Calculated properties

L12 SnNi3 (Pm-3m) was studied in PBEsol, where its average DOS within approximately ±0.2 eV of the Fermi level equals 0.700 states/eV per atom, its average band velocity magnitude at E<sub>F</sub> equals 1.506 10⁵ m/s, its G<sub>VRH</sub> equals 88.63 GPa, its E<sub>Hill</sub> equals 230.0 GPa, its elastic tensor component C<sub>11</sub> equals 275.2 GPa and its elastic tensor component C<sub>12</sub> equals 146.5 GPa.
Within HSE06, Bi<sub>2</sub>Cr<sub>2</sub>Ra (#139) is found to have a theoretical E<sub>gap</sub> of 0.00 eV.
Within PET-MAD-S 1.6+D3(BJ) (machine-learned potential), BaSnF6 (Fm-3m) (+1.6% biaxial strain in the (111) plane) is found to have a strain energy per atom of 0.696 meV per atom and an average in-plane normal stress (+ tensile, − compressive) of 0.293 GPa.
Within HSE06, Fe<sub>2</sub>O<sub>7</sub>V<sub>2</sub> (#15) (remark: doubtful) is found to have a theoretical E<sub>gap</sub> of 2.09 eV.